When HfTi4S8 (space group No. 166) is calculated with r2SCAN, the bare plasma frequency ω_pl is 2.96 eV, the v_F,rms is 3.60 ×10⁵ m/s, the ρ_0λ product is 22.6 ×10⁻¹⁶ Ω m², the minimum plasma frequency is 2.17 eV, the plasma frequency along the direction where it is highest is 3.29 eV and the resistivity–mean free path product along the best axis is 18.4 ×10⁻¹⁶ Ω m². When Ca2Rh5GaP2 (space group P4/mbm) is calculated with r2SCAN, the bare plasma frequency ω_pl is 3.27 eV, the v_F,rms is 4.91 ×10⁵ m/s, the ρ_0λ product is 23.3 ×10⁻¹⁶ Ω m², the minimum plasma frequency is 1.86 eV, the plasma frequency along the direction where it is highest is 5.02 eV and the resistivity–mean free path product along the best axis is 10.4 ×10⁻¹⁶ Ω m². We ran r2SCAN on MgAgZn2 (space group No. 99) and found that its bare plasma frequency ω_pl is 7.25 eV, its v_F,rms is 12.4 ×10⁵ m/s, its ρ_0λ product is 12.3 ×10⁻¹⁶ Ω m², its minimum plasma frequency is 6.49 eV, its plasma frequency along the direction where it is highest is 7.61 eV and its resistivity–mean free path product along the best axis is 11.6 ×10⁻¹⁶ Ω m². We ran r²SCAN+rVV10 on La5IrS4 (space group I4/mmm) and found that its bare plasma frequency ω_pl is 3.25 eV, its v_F,rms is 3.97 ×10⁵ m/s, its ρ_0λ product is 21.0 ×10⁻¹⁶ Ω m², its minimum plasma frequency is 2.46 eV, its plasma frequency along the direction where it is highest is 3.58 eV and its resistivity–mean free path product along the best axis is 17.8 ×10⁻¹⁶ Ω m². When SrCa4Rh2 (space group Ima2) is calculated with r2SCAN, the bare plasma frequency ω_pl is 2.83 eV, the v_F,rms is 4.27 ×10⁵ m/s, the ρ_0λ product is 27.6 ×10⁻¹⁶ Ω m², the minimum plasma frequency is 2.42 eV, the plasma frequency along the direction where it is highest is 3.31 eV and the resistivity–mean free path product along the best axis is 20.2 ×10⁻¹⁶ Ω m². We ran r²SCAN+rVV10 on Sr5C4S (space group No. 8) and found that its bare plasma frequency ω_pl is 2.00 eV, its v_F,rms is 3.93 ×10⁵ m/s, its ρ_0λ product is 50.5 ×10⁻¹⁶ Ω m², its minimum plasma frequency is 0.45 eV, its plasma frequency along the direction where it is highest is 2.52 eV and its resistivity–mean free path product along the best axis is 33.6 ×10⁻¹⁶ Ω m². When CuGaAl6 (space group P4/mmm) is calculated with r2SCAN, the bare plasma frequency ω_pl is 10.07 eV, the v_F,rms is 12.7 ×10⁵ m/s, the ρ_0λ product is 6.53 ×10⁻¹⁶ Ω m², the minimum plasma frequency is 9.73 eV, the plasma frequency along the direction where it is highest is 10.24 eV and the resistivity–mean free path product along the best axis is 6.35 ×10⁻¹⁶ Ω m². When LaRhPdIn (space group P-3m1) is calculated with r2SCAN, the bare plasma frequency ω_pl is 4.04 eV, the v_F,rms is 4.94 ×10⁵ m/s, the ρ_0λ product is 15.7 ×10⁻¹⁶ Ω m², the minimum plasma frequency is 3.12 eV, the plasma frequency along the direction where it is highest is 4.43 eV and the resistivity–mean free path product along the best axis is 13.7 ×10⁻¹⁶ Ω m². When TiPd6Te (space group No. 123) is calculated with r2SCAN, the bare plasma frequency ω_pl is 3.56 eV, the v_F,rms is 3.61 ×10⁵ m/s, the ρ_0λ product is 15.7 ×10⁻¹⁶ Ω m², the minimum plasma frequency is 3.29 eV, the plasma frequency along the direction where it is highest is 3.68 eV and the resistivity–mean free path product along the best axis is 14.6 ×10⁻¹⁶ Ω m². When Ba2Pd6SnAs (space group No. 166) is calculated with r2SCAN, the bare plasma frequency ω_pl is 3.01 eV, the v_F,rms is 4.36 ×10⁵ m/s, the ρ_0λ product is 25.5 ×10⁻¹⁶ Ω m², the minimum plasma frequency is 2.37 eV, the plasma frequency along the direction where it is highest is 3.28 eV and the resistivity–mean free path product along the best axis is 22.4 ×10⁻¹⁶ Ω m². When MnPd4In (space group C2/m) is calculated with r2SCAN, the bare plasma frequency ω_pl is 4.68 eV, the v_F,rms is 6.22 ×10⁵ m/s, the ρ_0λ product is 14.9 ×10⁻¹⁶ Ω m², the minimum plasma frequency is 3.90 eV, the plasma frequency along the direction where it is highest is 5.29 eV and the resistivity–mean free path product along the best axis is 11.7 ×10⁻¹⁶ Ω m². When MgFeSn4 (space group No. 140) is calculated with r2SCAN, the bare plasma frequency ω_pl is 3.46 eV, the v_F,rms is 6.47 ×10⁵ m/s, the ρ_0λ product is 27.3 ×10⁻¹⁶ Ω m², the minimum plasma frequency is 2.65 eV, the plasma frequency along the direction where it is highest is 4.68 eV and the resistivity–mean free path product along the best axis is 15.7 ×10⁻¹⁶ Ω m².